Computed values

Compound	Space group	Method	Result
ScCoGa5	P4/mmm	r²SCAN	zz component of the Sc electric-field-gradient tensor in its principal axis system -0.65 ×10²¹ V/m²; η of the EFG at Sc 0.00; size of the Sc NMR quadrupolar coupling C_Q 3.44 MHz; highest ν_NQR(Sc) 0.737 MHz
Cs2CrI2Cl2	Cmce	r2SCAN+U+rVV10	distance to the convex hull 0.0 meV atom⁻¹; crystallographic density D_x 4.13 g cm⁻³; formation energy E_f calculated with spin–orbit coupling (SOC) -1.629 eV/atom
ordered W0.8125Mo0.1875	#38	r²SCAN	11 component of the elastic stiffness tensor in Voigt notation 545 GPa; 12 component of the elastic stiffness tensor in Voigt notation 194 GPa; 13 component of the elastic stiffness tensor in Voigt notation 195 GPa; 22 component of the elastic stiffness tensor in Voigt notation 513 GPa; 23 component of the elastic stiffness tensor in Voigt notation 226 GPa; 33 component of the elastic stiffness tensor in Voigt notation 513 GPa
AgSc5	#123	r²SCAN	ħω_p 2.91 eV; Fermi velocity v_F (rms) 3.00 ×10⁵ m/s; product of resistivity and mean free path 18.6 ×10⁻¹⁶ Ω m²; lowest free-carrier plasma energy 1.73 eV; largest principal plasma frequency 3.35 eV; best-axis ρλ 14.5 ×10⁻¹⁶ Ω m²
ScNi4Cd	F-43m	r²SCAN	number of electrons in occupied 3d states per Sc atom 2.1; occupied Sc 3d band centre relative to E_F -2.29 eV; number of electrons in occupied 3d states per Ni atom 8.9; occupied Ni 3d band centre relative to E_F -1.87 eV; number of electrons in occupied 4d states per Cd atom 9.9; occupied Cd 4d band centre relative to E_F -9.13 eV
Zn2Ni3Sc2	#166	r²SCAN	ε_2^inter(0.5 eV) 63; ε_2^inter(0.75 eV) 44; ε_2^inter(1 eV) 34; ε_2^inter(1.25 eV) 19; ε_2^inter(1.5 eV) 15; ε_2^inter(2 eV) 20
In5AgCa6	#10	r²SCAN	R(450 nm) 55 %; R(550 nm) 56 %; R(633 nm) 59 %; R(650 nm) 60 %
SrCa7Mn8O23	Pm	r2SCAN+U	magnetic polarization J 0.71 T; spin polarization at E_F 100 %